Zr_La in LaNi2O4 [#15] (1/4 substitution) was studied in r²SCAN+rVV10, where its cell spin magnetic moment equals 3 μB and its maximum site-projected spin moment equals 0.418 μB.
Within DFT-r2SCAN, Ba3In2O4S2(101) [#139] (12.7 Å slab) is found to have a CBM depth below vacuum of 3.9 eV.
P_Cu in chalcopyrite CuGaTe2 (1/8 substitution) was studied in HISS, where its theoretical widest DOS gap near the Fermi level EF equals 0.971 eV and its theoretical energy gap between occupied and unoccupied states equals 0.971 eV. Measurements on undoped CuGaTe2 (chalcopyrite, I-42d) find a band gap of 1.23 eV.
Within DFT-PBEsol, MgCdSSe [Pmn21] is found to have a ΔHf of -1.0 eV/atom.
Mg5In2Ga [#139] was studied in PET-OMAD-S (machine-learned potential), where its average volume per atom equals 21 Å3/atom.
The (100) surface of SrRhZn [P4/nmm] (4.5 Å film) was studied in r²SCAN+rVV10+SOC (remark: doubtful), where its density of states N(E) averaged over approximately EF ± 0.2 eV equals 0.588 states/eV per atom.
Within DFT-HSE06, AgCu2Al(110) [#99] (8.7 Å slab) is found to have a workfunction of 4.6 eV.
Ni substituting for Fe in CaFeSbO5 [C2/c] (1 in 4) was studied in r²SCAN+rVV10, where its substitution energy E_sub equals 2.1 eV.
C_N in CsBiN [#12] (1/8 substitution) was studied in DFT-HSE06 (remark: doubtful: it includes the strain energy of another functional's geometry), where its substitution energy E_sub equals -0.9 eV.
Neutral Be_Zn (site 1 of 6) in BePbZn6S8 [#8] (32-site supercell) was studied in DFT-HSE06, where its theoretical widest DOS gap near the Fermi level EF equals 1.516 eV and its theoretical energy gap between occupied and unoccupied states equals 1.516 eV.
Within DFT-r2SCAN, neutral V_Mo (site 2 of 2) in W3Mo4 [#139] (35-atom simulation cell, Mo-rich chemical potentials) is found to have a defect formation energy of 3.4 eV.
S_O (3-fold site) in Zn2WO4 [#15] (1/16 substitution) was studied in DFT-HSE06 (remark: doubtful: it includes the strain energy of another functional's geometry), where its substitution energy E_sub equals 3.3 eV.
ordered Sc0.5Al0.5N [#6] was studied in DFT-r2SCAN, where its theoretical widest DOS gap near the Fermi level EF equals 3.539 eV and its theoretical energy gap between occupied and unoccupied states equals 3.539 eV.
Within DFT-PBEsol, neutral V_Si in Pd5Si [#63] (36-site supercell) is found to have a density of states N(E) averaged over approximately EF ± 0.4 eV of 0.828 states/eV per atom.
Within DD-PBE0, N substituting for O (next to 1 Fe) in K2NaFeO3 [Cmme] (1 in 12) is found to have a theoretical widest DOS gap near the Fermi level EF of 2.556 eV, a theoretical energy gap between occupied and unoccupied states of 2.556 eV, a cell spin magnetic moment of 1 μB and a maximum site-projected spin moment of 3.831 μB.
Zn3S2Te(11-20) [#156] (7.9 Å slab) was studied in r²SCAN+rVV10+SOC (remark: doubtful: it includes the strain energy of another functional's geometry), where its specific surface energy equals 0.4 J/m².